First-principles data

With HSE06, we obtain for the complex formed by a substitutional Ca impurity at the Ga site and a substitutional Li impurity at the Ga site in monoclinic gallium oxide (charge -2, spin 1/2, on the Ga site with 4 O at a mean 1.84 Å and the Ga site with 6 O at a mean 2.00 Å, about C1 symmetry, nucleus: O with 3 Ga at 1.84 to 1.96 Å, 2.76 Å from the atom with the most spin) an isotropic ¹⁷O hyperfine coupling a of -3.81 MHz, an axial ¹⁷O hyperfine coupling b (A∥ = a + 2b) of -3.39 MHz, a quadrupole coupling eQVzz/h of ¹⁷O of 7.01 MHz, a field-gradient asymmetry η of 0.08, a net spin on the atom (in its Voronoi cell) of 0.016 electrons and a net s spin on the atom (in its PAW sphere) of 0.001 electrons.
With HSE06, we obtain for the complex formed by a substitutional Zr impurity at the Al site and a substitutional Zr impurity at the Al site in corundum (alumina) (charge +1, spin 1/2, about D3 symmetry, nucleus: O with 4 Al at 1.84 to 1.97 Å, 4.32 Å from the atom with the most spin, mean of 6 alike) an isotropic ¹⁷O hyperfine coupling a of -0.93 MHz, an axial ¹⁷O hyperfine coupling b (A∥ = a + 2b) of -0.17 MHz, a quadrupole coupling eQVzz/h of ¹⁷O of 2.19 MHz, a field-gradient asymmetry η of 0.24 and a net spin on the atom (in its Voronoi cell) of 0.001 electrons.
With PBEsol on HSE06 geometries, we obtain for the complex formed by a substitutional N impurity at the O site and a substitutional N impurity at the O site in HZO (HfZrO₄) (space group #7) (polar orthorhombic phase, Hf and Zr in alternate (001) planes, charge +3, spin 1/2, on the O site with 2 Hf and 1 Zr at a mean 2.11 Å and the O site with 2 Hf and 2 Zr at a mean 2.19 Å, about C1 symmetry, nucleus: O with 2 Hf at 2.04 to 2.15 Å and 1 Zr at 2.18 Å, 2.61 Å from the atom with the most spin) an isotropic ¹⁷O hyperfine coupling a of -9.30 MHz, an axial ¹⁷O hyperfine coupling b (A∥ = a + 2b) of -4.47 MHz, a quadrupole coupling eQVzz/h of ¹⁷O of 0.69 MHz and a net spin on the atom (in its Voronoi cell) of 0.029 electrons.
With DD-PBE0 on HSE06 geometries, we obtain for the complex formed by a substitutional Mg impurity at the Si site and a substitutional Sn impurity at the Si site in α-quartz silica (space group #154) (charge -1, spin 1/2, about C1 symmetry, nucleus: O with 2 Si at 1.61 to 1.63 Å, 4.64 Å from the atom with the most spin) (remark: HSE06, which gave the structure, may spread the hole too far) an isotropic ¹⁷O hyperfine coupling a of -1.52 MHz, an axial ¹⁷O hyperfine coupling b (A∥ = a + 2b) of -2.37 MHz, a quadrupole coupling eQVzz/h of ¹⁷O of -5.43 MHz and a net spin on the atom (in its Voronoi cell) of 0.011 electrons.
With HSE06, we obtain for the complex formed by a substitutional Ta impurity at the Hf site and a substitutional Zr impurity at the Hf site in o-hafnium oxide (space group #29) (charge -1, spin 1, about C1 symmetry, nucleus: O with 2 Hf at 2.11 to 2.15 Å, 1 Ta at 2.18 Å and 1 Zr at 2.24 Å, 2.18 Å from the atom with the most spin) (remark: the electron may be partly the host's own) an isotropic ¹⁷O hyperfine coupling a of 0.43 MHz, an axial ¹⁷O hyperfine coupling b (A∥ = a + 2b) of 2.29 MHz, a quadrupole coupling eQVzz/h of ¹⁷O of -1.70 MHz, a field-gradient asymmetry η of 0.74, a net spin on the atom (in its Voronoi cell) of 0.079 electrons and a net p spin on the atom (in its PAW sphere) of 0.016 electrons.
With r2SCAN on HSE06 geometries, we obtain for Y on Zr's site in monoclinic ZrO2 (space group P21/c) (charge +1, spin 1, about C1 symmetry, nucleus: O with 2 Zr at 2.12 to 2.14 Å, 1 O at 2.26 Å and 1 Y at 2.26 Å, 2.65 Å from the atom with the most spin) (remark: a lower, rearranged state exists; in a test radical the isotropic part was over 25% off the all-electron value) an isotropic ¹⁷O hyperfine coupling a of -41.9 MHz and an axial ¹⁷O hyperfine coupling b (A∥ = a + 2b) of -35.0 MHz.
With PBEsol on HSE06 geometries, we obtain for a substitutional Re impurity at the Zn site in zinc oxide (ZnO) (charge +3, spin 1, about C3v symmetry, nucleus: O with 1 Re at 1.86 Å and 3 Zn at 2.12 to 2.23 Å, 1.86 Å from the atom with the most spin, mean of 3 alike) an isotropic ¹⁷O hyperfine coupling a of -1.53 MHz, an axial ¹⁷O hyperfine coupling b (A∥ = a + 2b) of -7.54 MHz, a quadrupole coupling eQVzz/h of ¹⁷O of 3.60 MHz and a net spin on the atom (in its Voronoi cell) of 0.101 electrons.
Calculations on Co on Ti's site in rutile TiO2 (space group P42/mnm) (charge +2, spin 3/2, about Cs symmetry, nucleus: O with 1 Co at 1.83 Å and 2 Ti at 2.17 to 2.20 Å, with the most spin, mean of 2 alike) with DD-PBE0 on HSE06 geometries (remark: a lower, rearranged state exists) yield an isotropic ¹⁷O hyperfine coupling a of -13.4 MHz, an axial ¹⁷O hyperfine coupling b (A∥ = a + 2b) of -36.0 MHz, a quadrupole coupling eQVzz/h of ¹⁷O of -8.65 MHz and a net spin on the atom (in its Voronoi cell) of 0.705 electrons.
Calculations on a substitutional Zn impurity at the Ge site in tetragonal germanium dioxide (charge 0, spin 1, about Cs symmetry, nucleus: O with 2 Ge at 1.95 to 1.97 Å and 1 Zn at 2.09 Å, with the most spin) with PBEsol on HSE06 geometries (remark: another electronic state than HSE06's) yield an isotropic ¹⁷O hyperfine coupling a of -13.3 MHz, an axial ¹⁷O hyperfine coupling b (A∥ = a + 2b) of -7.77 MHz, a quadrupole coupling eQVzz/h of ¹⁷O of 4.24 MHz and a net spin on the atom (in its Voronoi cell) of 0.453 electrons.
With DD-PBE0 on HSE06 geometries, we obtain for Ga on Mg's site next to Ga on Mg's site in MgO (space group Fm-3m) (charge +1, spin 1/2, about C2v symmetry, nucleus: O with 1 Ga at 2.03 Å and 5 Mg at 2.12 to 2.20 Å, 3.67 Å from the atom with the most spin, mean of 2 alike) (remark: this charge is never the stable one) an isotropic ¹⁷O hyperfine coupling a of -7.86 MHz, an axial ¹⁷O hyperfine coupling b (A∥ = a + 2b) of -0.36 MHz, a quadrupole coupling eQVzz/h of ¹⁷O of -2.51 MHz and a net spin on the atom (in its Voronoi cell) of 0.002 electrons.
Calculations on a substitutional Zn impurity at the La site in hexagonal lanthanum oxide (space group #164) (charge +2, spin 3/2, about C3v symmetry, nucleus: O with 5 La at 2.69 to 2.77 Å and 3 O at 2.95 to 3.08 Å, with the most spin, mean of 3 alike) with DD-PBE0 on HSE06 geometries (remark: a lower, rearranged state exists; the ground state is unsure) yield an isotropic ¹⁷O hyperfine coupling a of -12.7 MHz, an axial ¹⁷O hyperfine coupling b (A∥ = a + 2b) of -41.5 MHz, a quadrupole coupling eQVzz/h of ¹⁷O of -15.8 MHz and a net spin on the atom (in its Voronoi cell) of 0.877 electrons.
With DD-PBE0 on HSE06 geometries, we obtain for the complex formed by a substitutional Ca impurity at the Y site and a substitutional N impurity at the O site in C-type yttrium oxide (charge +2, spin 1, on the Y site with 6 O at a mean 2.28 Å, about C1 symmetry, nucleus: O with 4 Y at 2.28 to 2.31 Å, 2.89 Å from the atom with the most spin) an isotropic ¹⁷O hyperfine coupling a of -2.59 MHz, an axial ¹⁷O hyperfine coupling b (A∥ = a + 2b) of -2.23 MHz, a quadrupole coupling eQVzz/h of ¹⁷O of 0.93 MHz and a net spin on the atom (in its Voronoi cell) of 0.023 electrons.
Calculations on a vacancy on the Si sublattice in zircon-type ZrSiO₄ (charge 0, spin 1, about C1 symmetry, nucleus: O with 1 O at 1.20 Å, part of the defect and with the most spin) with PBEsol on HSE06 geometries (remark: a lower, rearranged state exists; the state is in doubt) yield an isotropic ¹⁷O hyperfine coupling a of -18.1 MHz, an axial ¹⁷O hyperfine coupling b (A∥ = a + 2b) of 44.7 MHz, a quadrupole coupling eQVzz/h of ¹⁷O of -8.97 MHz and a net spin on the atom (in its Voronoi cell) of 0.977 electrons.
With r2SCAN on HSE06 geometries, we obtain for a substitutional Fe impurity at the Hf site in zircon-type hafnium silicate (charge -1, spin 5/2, about D2d symmetry, nucleus: O with 1 Si at 1.61 Å, 1 Hf at 2.06 Å and 1 Fe at 2.32 Å, 2.32 Å from the atom with the most spin, mean of 4 alike) (remark: in a test radical the isotropic part was over 25% off the all-electron value) an isotropic ¹⁷O hyperfine coupling a of -7.37 MHz and an axial ¹⁷O hyperfine coupling b (A∥ = a + 2b) of -2.95 MHz.
With DD-PBE0 on HSE06 geometries, we obtain for a substitutional Os impurity at the Sn site in rutile tin dioxide (charge +1, spin 3/2, about D2h symmetry, nucleus: O with 1 Os at 1.96 Å and 2 Sn at 2.11 to 2.13 Å, 1.96 Å from the atom with the most spin, mean of 4 alike) an isotropic ¹⁷O hyperfine coupling a of -2.88 MHz, an axial ¹⁷O hyperfine coupling b (A∥ = a + 2b) of -4.61 MHz, a quadrupole coupling eQVzz/h of ¹⁷O of 6.12 MHz and a net spin on the atom (in its Voronoi cell) of 0.129 electrons.
Calculations on a substitutional Ni impurity at the Ti site in tetragonal strontium titanate (charge -1, spin 1/2, about C1 symmetry, nucleus: O with 1 Ni at 1.90 Å, 1 Ti at 1.99 Å and 4 Sr at 2.65 to 2.77 Å, 1.9 Å from the atom with the most spin) with HSE06 (remark: some of the distortion may be the host's own) yield an isotropic ¹⁷O hyperfine coupling a of -8.98 MHz, an axial ¹⁷O hyperfine coupling b (A∥ = a + 2b) of 3.95 MHz, a quadrupole coupling eQVzz/h of ¹⁷O of -6.28 MHz, a field-gradient asymmetry η of 0.03, a net spin on the atom (in its Voronoi cell) of -0.033 electrons and a net s spin on the atom (in its PAW sphere) of 0.001 electrons.